Relaxed structures from a DFT study of P on Pt's site at the intrinsic stacking fault on (111) in Pt (Fm-3m)

They can include metastable forms and reference structures, such as a clean host or a free molecule. Learned potentials proposed many of the starting structures, and made any amorphous part.

A guest at one site (PPt131), relaxed in r2SCAN with the slip held:
132
Lattice="8.3613 -4.8274 0 0 9.6548 0 0 0 25.1164" pbc="T T T"
Pt 5.574 -3.218 2.236
Pt 1.394 -0.803 2.243
Pt 4.175 -0.802 2.235
Pt 6.968 -0.805 2.236
Pt 0.001 1.609 2.243
Pt 2.786 1.609 2.243
Pt 5.574 1.609 2.236
Pt 1.394 4.017 2.235
Pt 4.181 4.023 2.236
Pt 6.973 4.026 2.235
Pt 0 6.437 2.236
Pt 2.787 6.437 2.236
Pt 6.968 -4.017 4.519
Pt 5.56 -1.601 4.5
Pt 8.356 -1.612 4.519
Pt 1.394 0.805 4.527
Pt 4.181 0.81 4.519
Pt 6.968 0.805 4.511
Pt 2.792 3.215 4.519
Pt 5.588 3.226 4.5
Pt 1.394 5.616 4.5
Pt 4.181 5.632 4.511
Pt 0.005 8.043 4.519
Pt 2.782 8.043 4.519
Pt 4.184 -2.414 6.787
Pt 6.964 -2.412 6.783
Pt 2.79 -0.001 6.801
Pt 5.576 -0.003 6.787
Pt 1.394 2.417 6.801
Pt 4.184 2.416 6.783
Pt 6.964 2.414 6.787
Pt 0.002 4.83 6.787
Pt 2.786 4.83 6.787
Pt 5.572 4.825 6.787
Pt 8.359 4.826 6.801
Pt 1.394 7.237 6.783
Pt 8.344 -3.208 9.085
Pt 4.202 -0.817 9.07
Pt 6.977 -0.804 9.059
Pt 2.804 1.619 9.085
Pt 5.57 1.601 9.059
Pt 8.356 1.617 9.059
Pt 1.394 4.048 9.07
Pt 4.172 4.024 9.059
Pt 6.946 4.01 9.07
Pt 2.792 6.444 9.059
Pt 5.578 6.428 9.059
Pt 1.394 8.83 9.085
P 1.394 0.805 10.788
Pt 7.002 -4.027 11.386
Pt 2.774 -1.577 11.386
Pt 5.581 -1.613 11.36
Pt 4.147 0.8 11.386
Pt 6.968 0.805 11.351
Pt 0.021 3.191 11.386
Pt 2.766 3.191 11.386
Pt 5.567 3.214 11.36
Pt 1.394 5.64 11.36
Pt 4.181 5.632 11.351
Pt 0.013 8.077 11.386
Pt 5.568 -3.213 13.688
Pt 8.355 -3.214 13.69
Pt 4.162 -0.794 13.691
Pt 6.96 -0.802 13.688
Pt 2.794 1.613 13.69
Pt 5.581 1.615 13.688
Pt 1.394 4.002 13.691
Pt 4.189 4.026 13.688
Pt 6.986 4.033 13.691
Pt 0.002 6.428 13.688
Pt 2.786 6.428 13.688
Pt 1.394 8.843 13.69
Pt 2.792 -1.608 15.995
Pt 5.58 -1.613 15.985
Pt 1.394 0.805 15.972
Pt 4.182 0.799 15.995
Pt 6.968 0.805 15.989
Pt 0.004 3.222 15.995
Pt 2.783 3.222 15.995
Pt 5.568 3.215 15.985
Pt 8.356 3.22 15.995
Pt 1.394 5.639 15.985
Pt 4.181 5.632 15.989
Pt 6.966 5.627 15.995
Pt 4.184 -2.413 18.255
Pt 6.971 -2.416 18.258
Pt 0.003 0.002 18.257
Pt 2.784 0.002 18.257
Pt 5.576 -0.003 18.255
Pt 1.394 2.41 18.257
Pt 4.177 2.412 18.258
Pt 6.964 2.414 18.255
Pt 0.002 4.83 18.255
Pt 2.785 4.83 18.255
Pt 5.573 4.824 18.255
Pt 1.394 7.245 18.258
Pt 5.575 -3.219 20.525
Pt 1.394 -0.804 20.531
Pt 4.182 -0.805 20.528
Pt 6.969 -0.805 20.525
Pt 0 1.609 20.531
Pt 2.787 1.609 20.531
Pt 5.573 1.609 20.525
Pt 1.394 4.024 20.528
Pt 4.18 4.022 20.525
Pt 6.966 4.022 20.528
Pt 0 6.437 20.525
Pt 2.787 6.437 20.525
Pt 6.968 -4.024 22.804
Pt 2.788 -1.609 22.804
Pt 5.576 -1.61 22.803
Pt 1.394 0.805 22.81
Pt 4.181 0.804 22.804
Pt 6.968 0.805 22.8
Pt 0.001 3.219 22.804
Pt 2.786 3.219 22.804
Pt 5.573 3.217 22.803
Pt 1.394 5.634 22.803
Pt 4.181 5.632 22.8
Pt -0.001 8.046 22.804
Pt 4.181 -2.414 25.077
Pt 6.968 -2.414 25.079
Pt -0.001 0 25.082
Pt 2.788 0 25.082
Pt 5.575 0 25.077
Pt 1.394 2.414 25.082
Pt 4.18 2.413 25.079
Pt 6.967 2.413 25.077
Pt 0 4.828 25.077
Pt 2.787 4.828 25.077
Pt 5.573 4.827 25.077
Pt 1.394 7.242 25.079

A guest at one site (PPt131), relaxed in r2SCAN with the slip held:
132
Lattice="8.3613 -4.8274 0 0 9.6548 0 0 0 25.1164" pbc="T T T"
Pt 5.574 -3.218 2.236
Pt 8.36 -3.212 2.24
Pt 4.176 -0.808 2.24
Pt 6.954 -0.797 2.223
Pt 2.787 1.609 2.247
Pt 5.575 1.615 2.24
Pt 1.388 4.021 2.24
Pt 4.186 4.021 2.24
Pt 6.981 4.031 2.223
Pt 0 6.437 2.236
Pt 2.787 6.421 2.223
Pt 1.398 8.846 2.24
Pt 5.579 -1.61 4.516
Pt 8.355 -1.605 4.51
Pt 1.389 0.802 4.521
Pt 4.185 0.802 4.521
Pt 6.971 0.801 4.516
Pt 2.787 3.223 4.521
Pt 5.581 3.222 4.51
Pt 8.357 3.217 4.516
Pt 1.395 5.636 4.516
Pt 4.179 5.636 4.516
Pt 6.965 5.628 4.516
Pt 2.787 8.038 4.51
Pt 4.187 -2.401 6.796
Pt 6.976 -2.425 6.796
Pt 2.787 -0.015 6.805
Pt 5.597 -0.013 6.8
Pt 1.381 2.421 6.805
Pt 4.193 2.421 6.805
Pt 6.96 2.402 6.796
Pt 0.014 4.826 6.796
Pt 5.56 4.826 6.796
Pt 8.338 4.814 6.8
Pt 2.787 4.854 6.8
Pt 1.388 7.254 6.796
P 2.787 1.609 8.508
Pt 5.574 -3.218 9.052
Pt 1.402 -0.77 9.085
Pt 4.172 -0.77 9.085
Pt 6.981 -0.812 9.061
Pt 0.034 1.599 9.085
Pt 5.54 1.599 9.085
Pt 1.419 3.998 9.085
Pt 4.155 3.998 9.085
Pt 6.954 4.015 9.061
Pt 0 6.437 9.052
Pt 2.787 6.452 9.061
Pt 2.787 -1.586 11.366
Pt 5.577 -1.61 11.353
Pt 1.393 0.804 11.373
Pt 4.181 0.804 11.373
Pt 6.97 0.802 11.353
Pt 0.02 3.207 11.366
Pt 2.787 3.219 11.373
Pt 5.554 3.207 11.366
Pt 8.358 3.218 11.353
Pt 1.395 5.635 11.353
Pt 4.179 5.635 11.353
Pt 6.966 5.629 11.353
Pt 5.574 -3.218 13.683
Pt 8.358 -3.209 13.701
Pt 4.174 -0.813 13.701
Pt 6.953 -0.796 13.684
Pt 2.787 1.609 13.683
Pt 5.578 1.619 13.701
Pt 1.383 4.021 13.701
Pt 4.191 4.021 13.701
Pt 6.983 4.031 13.684
Pt 0 6.437 13.683
Pt 2.787 6.419 13.684
Pt 1.4 8.842 13.701
Pt 6.97 -4.021 15.986
Pt 5.571 -1.608 15.986
Pt 8.355 -1.606 15.994
Pt 1.397 0.807 15.991
Pt 4.177 0.807 15.991
Pt 6.965 0.807 15.986
Pt 2.787 3.214 15.991
Pt 5.58 3.222 15.994
Pt 1.393 5.629 15.986
Pt 4.181 5.629 15.986
Pt 0.003 8.047 15.986
Pt 2.787 8.038 15.994
Pt 4.181 -2.413 18.253
Pt 6.968 -2.414 18.253
Pt 2.787 0.001 18.259
Pt 5.575 -0.001 18.256
Pt 1.394 2.413 18.259
Pt 4.18 2.413 18.259
Pt 6.967 2.413 18.253
Pt 0 4.827 18.253
Pt 2.787 4.829 18.256
Pt 5.574 4.827 18.253
Pt 8.36 4.827 18.256
Pt 1.393 7.242 18.253
Pt 5.574 -3.218 20.52
Pt 1.392 -0.803 20.527
Pt 4.182 -0.803 20.527
Pt 6.971 -0.806 20.524
Pt 0 1.607 20.527
Pt 2.787 1.609 20.534
Pt 5.574 1.607 20.527
Pt 1.395 4.023 20.527
Pt 4.179 4.023 20.527
Pt 6.965 4.021 20.524
Pt 0 6.437 20.52
Pt 2.787 6.44 20.524
Pt 2.787 -1.608 22.801
Pt 5.576 -1.61 22.799
Pt 1.393 0.804 22.807
Pt 4.181 0.804 22.807
Pt 6.969 0.804 22.799
Pt 0.001 3.218 22.801
Pt 2.787 3.219 22.807
Pt 5.573 3.218 22.801
Pt 8.36 3.217 22.799
Pt 1.394 5.634 22.799
Pt 4.181 5.634 22.799
Pt 6.966 5.631 22.799
Pt 4.181 -2.414 25.075
Pt 6.968 -2.414 25.075
Pt 0.004 0.002 25.075
Pt 2.787 0 25.082
Pt 5.57 0.002 25.075
Pt 1.394 2.414 25.082
Pt 4.181 2.414 25.082
Pt 6.968 2.413 25.075
Pt 0 4.828 25.075
Pt 2.787 4.823 25.075
Pt 5.574 4.828 25.075
Pt 1.393 7.241 25.075

A guest at one site (PPt131), relaxed in r2SCAN with the slip held:
132
Lattice="8.3613 -4.8274 0 0 9.6548 0 0 0 25.1164" pbc="T T T"
Pt 5.557 -3.208 2.218
Pt 1.393 -0.804 2.24
Pt 4.179 -0.8 2.234
Pt 6.965 -0.808 2.234
Pt 0 1.608 2.24
Pt 2.804 1.619 2.218
Pt 5.579 1.609 2.234
Pt 1.396 4.019 2.234
Pt 4.182 4.027 2.234
Pt 6.969 4.023 2.24
Pt 0 6.417 2.218
Pt 2.783 6.436 2.234
Pt 6.987 -4.034 4.509
Pt 2.784 -1.607 4.507
Pt 5.585 -1.615 4.513
Pt 1.374 0.793 4.509
Pt 4.17 0.799 4.513
Pt 6.968 0.817 4.513
Pt 0 3.214 4.507
Pt 2.777 3.212 4.513
Pt 5.578 3.22 4.507
Pt 1.393 5.644 4.513
Pt 4.191 5.626 4.513
Pt 0 8.068 4.509
Pt 6.98 -2.451 6.763
Pt 4.172 -2.408 6.776
Pt 2.749 0.008 6.763
Pt 5.574 0 6.781
Pt 1.381 2.377 6.763
Pt 4.19 2.419 6.776
Pt 6.994 2.443 6.763
Pt 0 4.817 6.776
Pt 2.787 4.827 6.781
Pt 5.613 4.835 6.763
Pt 1.368 7.27 6.763
P 0 0 7.38
Pt 5.552 -3.205 9.044
Pt 4.177 -0.794 9.044
Pt 6.961 -0.813 9.044
Pt 2.81 1.622 9.044
Pt 5.585 1.607 9.044
Pt 1.401 4.015 9.044
Pt 4.184 4.033 9.044
Pt 0 6.41 9.044
Pt 2.776 6.434 9.044
Pt 1.414 -0.816 9.054
Pt 0 1.633 9.054
Pt 6.947 4.011 9.054
Pt 6.967 -4.022 11.354
Pt 2.816 -1.626 11.362
Pt 5.587 -1.61 11.355
Pt 1.394 0.805 11.354
Pt 4.173 0.794 11.355
Pt 6.962 0.816 11.355
Pt 2.774 3.217 11.355
Pt 5.546 3.202 11.362
Pt 0 3.251 11.362
Pt 1.399 5.644 11.355
Pt 4.188 5.621 11.355
Pt 0 8.045 11.354
Pt 5.575 -3.219 13.684
Pt 1.394 -0.805 13.679
Pt 4.184 -0.804 13.693
Pt 6.966 -0.802 13.693
Pt 0 1.61 13.679
Pt 2.786 1.609 13.684
Pt 5.573 1.606 13.693
Pt 1.396 4.025 13.693
Pt 4.177 4.023 13.693
Pt 6.967 4.022 13.679
Pt 0 6.438 13.684
Pt 2.788 6.433 13.693
Pt 6.967 -4.022 15.979
Pt 2.784 -1.607 15.986
Pt 5.571 -1.61 15.988
Pt 1.394 0.805 15.979
Pt 4.182 0.808 15.988
Pt 6.97 0.802 15.988
Pt 0 3.214 15.986
Pt 2.79 3.218 15.988
Pt 5.578 3.22 15.986
Pt 1.391 5.629 15.988
Pt 4.18 5.635 15.988
Pt 0 8.045 15.979
Pt 0 0 18.247
Pt 4.179 -2.413 18.251
Pt 6.968 -2.416 18.25
Pt 2.785 0.001 18.25
Pt 5.574 0 18.251
Pt 1.393 2.412 18.25
Pt 4.182 2.414 18.251
Pt 6.969 2.415 18.25
Pt 0 4.826 18.251
Pt 2.787 4.827 18.251
Pt 5.576 4.828 18.25
Pt 1.392 7.242 18.25
Pt 5.574 -3.218 20.52
Pt 1.393 -0.805 20.524
Pt 4.18 -0.805 20.52
Pt 6.968 -0.805 20.52
Pt 0 1.609 20.524
Pt 2.788 1.609 20.52
Pt 5.574 1.61 20.52
Pt 1.393 4.023 20.52
Pt 4.181 4.023 20.52
Pt 6.968 4.023 20.524
Pt 0 6.436 20.52
Pt 2.787 6.437 20.52
Pt 6.968 -4.023 22.797
Pt 2.79 -1.611 22.8
Pt 5.576 -1.609 22.795
Pt 1.393 0.804 22.797
Pt 4.18 0.803 22.795
Pt 6.967 0.806 22.795
Pt 0 3.222 22.8
Pt 2.785 3.218 22.795
Pt 5.571 3.217 22.8
Pt 1.395 5.634 22.795
Pt 4.182 5.63 22.795
Pt 0 8.046 22.797
Pt 4.176 -2.411 25.067
Pt 6.968 -2.416 25.073
Pt 0 0 25.079
Pt 2.784 0.001 25.073
Pt 5.574 0 25.072
Pt 1.393 2.411 25.073
Pt 4.185 2.416 25.067
Pt 6.97 2.416 25.073
Pt 0 4.822 25.067
Pt 2.787 4.827 25.072
Pt 5.577 4.828 25.073
Pt 1.391 7.243 25.073

A guest at one site (PPt131), relaxed in r2SCAN with the slip held:
132
Lattice="8.3613 -4.8274 0 0 9.6548 0 0 0 25.1164" pbc="T T T"
Pt 5.574 -3.218 2.239
Pt 1.408 -0.78 2.238
Pt 4.166 -0.78 2.238
Pt 6.968 -0.805 2.239
Pt 0.028 1.609 2.238
P 2.787 1.609 2.236
Pt 5.546 1.609 2.238
Pt 1.408 3.998 2.238
Pt 4.166 3.998 2.238
Pt 6.968 4.023 2.239
Pt 0 6.437 2.239
Pt 2.787 6.436 2.239
Pt 6.981 -4.011 4.51
Pt 5.557 -1.604 4.51
Pt 8.348 -1.602 4.513
Pt 1.411 0.815 4.479
Pt 4.163 0.815 4.479
Pt 6.954 0.817 4.51
Pt 2.787 3.198 4.479
Pt 5.587 3.226 4.513
Pt 1.39 5.614 4.51
Pt 4.185 5.614 4.51
Pt 2.787 8.031 4.513
Pt 0.017 8.051 4.51
Pt 6.965 -2.411 6.787
Pt 2.787 0 6.767
Pt 5.575 -0.001 6.786
Pt 8.357 0.001 6.787
Pt 1.394 2.414 6.767
Pt 4.181 2.414 6.767
Pt 6.971 2.416 6.787
Pt 2.787 4.829 6.786
Pt 5.578 4.829 6.787
Pt 8.36 4.827 6.786
Pt 1.394 7.237 6.787
Pt 4.18 7.237 6.787
Pt 1.393 -0.801 9.049
Pt 4.181 -0.801 9.049
Pt 0.003 1.607 9.049
Pt 2.787 1.609 9.042
Pt 5.571 1.607 9.049
Pt 1.397 4.022 9.049
Pt 4.177 4.022 9.049
Pt 5.574 -3.218 9.055
Pt 6.974 -0.808 9.06
Pt 6.962 4.019 9.06
Pt 0 6.437 9.055
Pt 2.787 6.443 9.06
Pt 6.967 -4.023 11.354
Pt 2.787 -1.608 11.353
Pt 5.575 -1.609 11.354
Pt 1.393 0.804 11.352
Pt 4.181 0.804 11.352
Pt 6.968 0.804 11.354
Pt 0.001 3.218 11.353
Pt 2.787 3.219 11.352
Pt 5.573 3.218 11.353
Pt 1.394 5.633 11.354
Pt 4.18 5.633 11.354
Pt -0.001 8.046 11.354
Pt 5.574 -3.218 13.685
Pt 1.395 -0.804 13.685
Pt 4.179 -0.804 13.685
Pt 6.966 -0.804 13.685
Pt 0.001 1.61 13.685
Pt 2.787 1.609 13.685
Pt 5.573 1.61 13.685
Pt 1.393 4.021 13.685
Pt 4.181 4.021 13.685
Pt 6.969 4.024 13.685
Pt 0 6.437 13.685
Pt 2.787 6.435 13.685
Pt 6.969 -4.022 15.984
Pt 2.787 -1.61 15.985
Pt 5.573 -1.609 15.984
Pt 1.394 0.805 15.989
Pt 4.18 0.805 15.989
Pt 6.967 0.805 15.984
Pt -0.001 3.219 15.985
Pt 2.787 3.218 15.989
Pt 5.575 3.219 15.985
Pt 1.393 5.631 15.984
Pt 4.181 5.631 15.984
Pt 0.001 8.046 15.984
Pt 4.181 -2.412 18.251
Pt 6.969 -2.415 18.251
Pt 0 0 18.254
Pt 2.787 0.001 18.257
Pt 5.574 0 18.254
Pt 1.394 2.413 18.257
Pt 4.18 2.413 18.257
Pt 6.967 2.412 18.251
Pt 0.002 4.827 18.251
Pt 2.787 4.828 18.254
Pt 5.573 4.827 18.251
Pt 1.393 7.243 18.251
Pt 5.574 -3.218 20.524
Pt 1.396 -0.803 20.53
Pt 4.178 -0.803 20.53
Pt 6.962 -0.801 20.519
Pt 0.003 1.611 20.53
Pt 2.787 1.609 20.54
Pt 5.572 1.611 20.53
Pt 1.393 4.02 20.53
Pt 4.181 4.02 20.53
Pt 6.973 4.026 20.519
Pt 0 6.437 20.524
Pt 2.787 6.43 20.519
Pt 5.577 -1.61 22.803
Pt 8.359 -1.608 22.803
Pt 1.393 0.805 22.823
Pt 4.181 0.805 22.823
Pt 6.97 0.803 22.803
Pt 2.787 3.218 22.823
Pt 5.577 3.22 22.803
Pt 8.358 3.217 22.803
Pt 1.394 5.635 22.803
Pt 4.18 5.635 22.803
Pt 6.965 5.63 22.803
Pt 2.787 8.043 22.803
Pt 4.185 -2.397 25.084
Pt 6.98 -2.425 25.084
Pt 2.787 0.019 25.114
Pt 5.587 -0.007 25.081
Pt 1.41 2.404 25.114
Pt 4.164 2.404 25.114
Pt 6.955 2.402 25.084
Pt 0.016 4.823 25.084
Pt 2.787 4.842 25.081
Pt 5.558 4.823 25.084
Pt 8.349 4.82 25.081
Pt 1.39 7.258 25.084

A guest at one site (PPt131), relaxed in r2SCAN with the slip held:
132
Lattice="8.3613 -4.8274 0 0 9.6548 0 0 0 25.1164" pbc="T T T"
Pt 5.562 -3.211 2.235
Pt 1.376 -0.795 2.203
Pt 4.168 -0.793 2.233
Pt 6.964 -0.821 2.233
Pt 0 1.589 2.203
Pt 2.799 1.616 2.235
Pt 5.59 1.614 2.233
Pt 1.397 4.006 2.233
Pt 4.193 4.034 2.233
Pt 6.985 4.033 2.203
Pt 0 6.422 2.235
Pt 2.771 6.442 2.233
Pt 6.968 -4.023 4.494
Pt 2.79 -1.611 4.514
Pt 5.57 -1.608 4.515
Pt 1.394 0.805 4.494
Pt 4.184 0.807 4.515
Pt 6.969 0.801 4.515
Pt 0 3.221 4.514
Pt 2.791 3.219 4.515
Pt 5.572 3.217 4.514
Pt 1.393 5.628 4.515
Pt 4.178 5.635 4.515
Pt 0 8.045 4.494
Pt 4.186 -2.417 6.794
Pt 6.97 -2.415 6.782
Pt 0 0 6.772
Pt 2.784 -0.001 6.782
Pt 5.574 0 6.789
Pt 1.391 2.412 6.782
Pt 4.176 2.411 6.794
Pt 6.968 2.417 6.782
Pt 0 4.833 6.794
Pt 2.787 4.827 6.789
Pt 5.577 4.826 6.782
Pt 1.394 7.244 6.782
Pt 5.576 -3.219 9.054
Pt 1.393 -0.804 9.05
Pt 4.179 -0.804 9.055
Pt 6.968 -0.806 9.055
Pt 0 1.608 9.05
Pt 2.786 1.608 9.054
Pt 5.575 1.61 9.055
Pt 1.394 4.021 9.055
Pt 4.182 4.024 9.055
Pt 6.968 4.023 9.05
Pt 0 6.438 9.054
Pt 2.786 6.437 9.055
Pt 6.968 -4.023 11.352
Pt 2.788 -1.61 11.356
Pt 5.575 -1.609 11.354
Pt 1.393 0.804 11.352
Pt 4.18 0.804 11.354
Pt 6.967 0.805 11.354
Pt 0 3.22 11.356
Pt 2.786 3.218 11.354
Pt 5.573 3.218 11.356
Pt 1.394 5.633 11.354
Pt 4.181 5.631 11.354
Pt 0 8.046 11.352
Pt 5.573 -3.218 13.684
Pt 1.393 -0.804 13.688
Pt 4.18 -0.804 13.686
Pt 6.967 -0.805 13.686
Pt 0 1.609 13.688
Pt 2.788 1.61 13.684
Pt 5.575 1.609 13.686
Pt 1.394 4.022 13.686
Pt 4.181 4.024 13.686
Pt 6.968 4.023 13.688
Pt 0 6.435 13.684
Pt 2.786 6.436 13.686
Pt 6.968 -4.023 15.989
Pt 2.786 -1.608 15.986
Pt 5.575 -1.61 15.985
Pt 1.393 0.804 15.989
Pt 4.179 0.804 15.985
Pt 6.968 0.806 15.985
Pt 0 3.216 15.986
Pt 2.786 3.218 15.985
Pt 5.576 3.219 15.986
Pt 1.394 5.633 15.985
Pt 4.182 5.631 15.985
Pt 0 8.046 15.989
Pt 4.176 -2.411 18.246
Pt 4.186 2.417 18.246
Pt 0 4.822 18.246
Pt 6.968 -2.417 18.258
Pt 0 0 18.268
Pt 2.784 0.001 18.258
Pt 5.574 0 18.251
Pt 1.394 2.411 18.258
Pt 6.97 2.415 18.258
Pt 2.787 4.827 18.251
Pt 5.577 4.829 18.258
Pt 1.391 7.243 18.258
Pt 5.572 -3.217 20.526
Pt 1.394 -0.805 20.545
Pt 4.184 -0.807 20.525
Pt 6.969 -0.801 20.525
Pt 0 1.609 20.545
Pt 2.79 1.611 20.526
Pt 5.57 1.608 20.525
Pt 1.393 4.027 20.525
Pt 4.178 4.02 20.525
Pt 6.968 4.023 20.545
Pt 0 6.434 20.526
Pt 2.791 6.435 20.525
Pt 6.985 -4.033 22.837
Pt 2.799 -1.616 22.804
Pt 5.59 -1.614 22.807
Pt 1.376 0.795 22.837
Pt 4.168 0.793 22.807
Pt 6.964 0.821 22.807
Pt 0 3.232 22.804
Pt 2.771 3.213 22.807
Pt 5.562 3.211 22.804
Pt 1.397 5.648 22.807
Pt 4.193 5.621 22.807
Pt 0 8.066 22.837
Pt 4.181 -2.414 25.078
Pt 6.982 -2.438 25.078
P 0 0 25.078
Pt 2.759 0 25.078
Pt 5.574 0 25.078
Pt 1.379 2.389 25.078
Pt 4.181 2.414 25.078
Pt 6.982 2.438 25.078
Pt 0 4.827 25.078
Pt 2.787 4.827 25.078
Pt 5.603 4.827 25.078
Pt 1.379 7.266 25.078

A guest at one site (PPt131), relaxed in r2SCAN with the slip held:
132
Lattice="8.3613 -4.8274 0 0 9.6548 0 0 0 25.1164" pbc="T T T"
Pt 5.575 -3.219 2.229
Pt 1.392 -0.803 2.236
Pt 4.181 -0.805 2.239
Pt 6.971 -0.807 2.23
Pt 0.001 1.608 2.234
Pt 2.786 1.61 2.24
Pt 5.573 1.608 2.233
Pt 1.395 4.024 2.239
Pt 4.18 4.024 2.233
Pt 6.966 4.022 2.233
Pt 0 6.437 2.23
Pt 2.787 6.439 2.233
Pt 6.971 -4.023 4.507
Pt 2.784 -1.607 4.512
Pt 5.568 -1.607 4.501
Pt 1.393 0.806 4.521
Pt 4.178 0.806 4.514
Pt 6.968 0.804 4.503
Pt 0.001 3.215 4.511
Pt 2.786 3.215 4.515
Pt 5.579 3.22 4.503
Pt 1.394 5.626 4.505
Pt 4.18 5.631 4.507
Pt 0.003 8.049 4.509
Pt 6.955 -2.41 6.763
Pt 0 0.007 6.799
Pt 2.784 0.002 6.793
Pt 5.574 0.002 6.776
Pt 1.385 2.413 6.802
Pt 4.194 2.422 6.772
Pt 6.977 2.415 6.774
Pt 0.001 4.825 6.778
Pt 2.79 4.819 6.786
Pt 5.575 4.829 6.777
Pt 1.397 7.228 6.767
Pt 4.175 7.238 6.781
Pt 4.182 -0.807 9.041
Pt 6.98 -0.811 9.031
Pt 2.775 1.596 9.047
Pt 5.576 1.602 9.04
Pt 6.956 4.021 9.043
Pt 0.011 6.447 9.043
Pt 5.576 6.43 9.042
Pt 1.378 -0.777 9.059
Pt 0.018 1.594 9.094
Pt 1.4 4.025 9.056
Pt 4.165 4.012 9.065
Pt 2.79 6.459 9.053
Pt 5.554 -1.61 11.332
Pt 8.301 -1.6 11.308
Pt 2.693 -1.494 11.332
Pt 4.203 0.797 11.348
Pt 6.973 0.821 11.34
Pt 5.53 3.218 11.346
Pt 8.308 3.253 11.32
Pt 1.401 5.647 11.34
Pt 4.112 5.625 11.342
Pt 6.928 5.635 11.312
Pt 2.654 3.069 11.353
P 1.871 0.778 11.976
Pt 0.042 1.584 13.523
Pt 6.952 4.037 13.649
Pt 4.189 -0.827 13.709
Pt 6.951 -0.838 13.67
Pt 5.6 1.621 13.7
Pt 8.32 1.589 13.668
Pt 1.369 4.031 13.668
Pt 4.177 4.079 13.675
Pt 2.748 6.43 13.68
Pt 5.561 6.44 13.657
Pt 1.374 8.806 13.676
Pt 2.885 1.666 13.807
Pt 6.979 -4.025 15.936
Pt 2.782 -1.602 16
Pt 5.583 -1.619 15.987
Pt 1.385 0.804 15.99
Pt 4.195 0.794 16.038
Pt 6.971 0.785 15.987
Pt 0.009 3.198 15.954
Pt 5.567 3.22 15.983
Pt 8.345 3.213 15.971
Pt 2.786 3.253 16.021
Pt 1.385 5.639 15.985
Pt 4.182 5.65 15.984
Pt 6.978 -2.427 18.232
Pt 0.007 4.821 18.248
Pt 5.574 4.826 18.243
Pt 8.351 4.82 18.237
Pt 4.185 -2.407 18.259
Pt 2.782 0.004 18.274
Pt 5.585 -0.011 18.271
Pt 1.395 2.417 18.256
Pt 4.179 2.42 18.273
Pt 6.959 2.402 18.253
Pt 2.79 4.85 18.271
Pt 1.385 7.247 18.253
Pt 5.578 -3.219 20.517
Pt 4.182 -0.804 20.536
Pt 6.975 -0.813 20.522
Pt 0 1.605 20.515
Pt 2.785 1.612 20.538
Pt 5.572 1.604 20.535
Pt 1.396 4.026 20.529
Pt 4.181 4.026 20.532
Pt 6.964 4.019 20.517
Pt -0.001 6.435 20.523
Pt 2.787 6.447 20.533
Pt 1.388 8.851 20.526
Pt 2.785 -1.606 22.807
Pt 5.576 -1.611 22.799
Pt 1.392 0.805 22.803
Pt 4.18 0.805 22.811
Pt 6.969 0.801 22.799
Pt 0.003 3.215 22.799
Pt 2.787 3.22 22.808
Pt 5.574 3.217 22.801
Pt 8.359 3.218 22.797
Pt 1.393 5.633 22.802
Pt 4.182 5.635 22.799
Pt 6.968 5.63 22.793
Pt 4.181 -2.412 25.075
Pt 6.968 -2.415 25.071
Pt 2.787 0.001 25.084
Pt 5.575 -0.001 25.077
Pt 1.394 2.414 25.081
Pt 4.181 2.415 25.082
Pt 6.968 2.413 25.072
Pt 0.001 4.826 25.074
Pt 2.787 4.829 25.076
Pt 5.574 4.828 25.071
Pt 8.36 4.826 25.075
Pt 1.392 7.242 25.076
